Calculated properties

hexagonal La2O3 (space group P-3m1); DFT (r2SCAN); shear modulus (Hill average): 42.68 GPa; Young's modulus (Hill average): 114.7 GPa; elastic constant C11: 212.4 GPa; elastic constant C12: 127.1 GPa; elastic constant C13: 85.18 GPa
ordered Ta$_{0.5}$Nb$_{0.5}$P (space group Imm2); DFT (PBEsol); shear modulus (Hill average): 119.8 GPa; Young's modulus (Hill average): 302.1 GPa; Poisson's ratio (Hill average): 0.262; longitudinal speed of sound in a polycrystal: 6.423 km/s; transverse speed of sound in a polycrystal: 3.650 km/s; elastic Debye temperature: 484.4 K
Ni$_{5}$Ru$_{3}$Ge$_{2}$Si$_{2}$ (space group P3m1); PET-OMat-S (machine-learned potential); shear modulus (Hill average): 53.59 GPa; Young's modulus (Hill average): 147.8 GPa; elastic constant C11: 328.8 GPa; elastic constant C12: 187.9 GPa; elastic constant C13: 140.5 GPa; elastic constant C33: 263.3 GPa
Zr4Al2CO (space group P-31m); MACE-MPA-0 (machine-learned potential); shear modulus (Hill average): 66.96 GPa; Young's modulus (Hill average): 169.9 GPa; highest zone-centre vibration of the computed cell: 557.2 cm⁻¹; energy relative to the P-3m1 order: -29.30 meV/atom
ordered SnGe$_{0.5}$Si$_{1.5}$N$_{4}$ (space group Pm); SevenNet-0 (machine-learned potential); shear modulus (Hill average): 57.08 GPa; Young's modulus (Hill average): 153.6 GPa; Poisson's ratio (Hill average): 0.345; Vickers hardness (empirical estimate): 8.619 GPa; longitudinal speed of sound in a polycrystal: 7.232 km/s; transverse speed of sound in a polycrystal: 3.515 km/s
ScMn$_{2}$CrN (space group P4/mmm); PET-OMat-S (machine-learned potential); shear modulus (Hill average): 70.93 GPa; Young's modulus (Hill average): 183.7 GPa; elastic constant C11: 262.5 GPa; elastic constant C12: 100.6 GPa; elastic constant C13: 93.86 GPa; elastic constant C33: 240.8 GPa
Ni$_{3}$Pt$_{2}$Co$_{4}$Fe$_{5}$ (space group P4mm); EAM (force field); shear modulus (Hill average): 64.17 GPa; Young's modulus (Hill average): 173.1 GPa; elastic constant C11: 221.6 GPa; elastic constant C12: 180.6 GPa; elastic constant C13: 172.1 GPa; elastic constant C33: 225.0 GPa
Ti (space group Im-3m); EAM (force field) (remark: doubtful: the cell is unstable against strain in DFT); shear modulus (Hill average): 30.45 GPa; Young's modulus (Hill average): 83.81 GPa; vs experimental value: shear modulus 15.3 GPa (β (bcc), 1273 K, average computed from measured single-crystal constants); Ti (P63/mmc): Young's modulus 107 GPa (in tension)
Mn2NCl (space group P3m1); PET-OMat-S (machine-learned potential); shear modulus (Hill average): 35.88 GPa; Young's modulus (Hill average): 97.64 GPa; elastic constant C11: 227.6 GPa; elastic constant C12: 153.6 GPa; elastic constant C13: 48.73 GPa; elastic constant C33: 156.6 GPa
AlGaNP (space group P3m1); MACE-MPA-0 (machine-learned potential); shear modulus (Hill average): 46.59 GPa; Young's modulus (Hill average): 120.2 GPa; elastic constant C11: 144.8 GPa; elastic constant C12: 60.82 GPa; elastic constant C13: 63.05 GPa; elastic constant C33: 206.0 GPa
ordered Zr$_{0.5}$Ti$_{0.5}$Ge$_{2}$O$_{6}$ (space group C2); MACE-MPA-0 (machine-learned potential); shear modulus (Hill average): 41.33 GPa; Young's modulus (Hill average): 105.6 GPa; Poisson's ratio (Hill average): 0.277; longitudinal speed of sound in a polycrystal: 5.741 km/s; transverse speed of sound in a polycrystal: 3.187 km/s; elastic Debye temperature: 437.5 K
CdPtH6 (space group R-3m); PET-MAD-S 1.6+D3(BJ) (machine-learned potential); shear modulus (Hill average): 13.44 GPa; Young's modulus (Hill average): 33.42 GPa; elastic constant C11: 11.99 GPa; elastic constant C12: 2.63 GPa; elastic constant C13: 7.98 GPa; elastic constant C33: 263.0 GPa
ordered GaSe$_{0.75}$S$_{0.25}$ (space group P3m1); MACE-MPA-0+D3(BJ) (machine-learned potential); shear modulus (Hill average): 21.99 GPa; Young's modulus (Hill average): 55.15 GPa; elastic constant C11: 96.79 GPa; elastic constant C12: 29.95 GPa; elastic constant C13: 12.81 GPa; elastic constant C33: 52.68 GPa
ZnSnN$_{2}$ (zinc tin nitride) (space group P3m1); DFT (PBEsol); shear modulus (Hill average): 60.10 GPa; Young's modulus (Hill average): 157.8 GPa; elastic constant C11: 238.1 GPa; elastic constant C12: 112.8 GPa; elastic constant C13: 81.53 GPa; elastic constant C33: 240.5 GPa
MoZrSiGe (space group P4/mmm); PET-OMAD-S (machine-learned potential); shear modulus (Hill average): 35.50 GPa; Young's modulus (Hill average): 98.84 GPa
GaBiO$_{3}$ (space group P6$_{3}$/mmc); SevenNet-0 (machine-learned potential); shear modulus (Hill average): 42.21 GPa; Young's modulus (Hill average): 115.3 GPa; elastic constant C11: 165.9 GPa; elastic constant C12: 115.1 GPa; elastic constant C13: 134.0 GPa; elastic constant C33: 216.3 GPa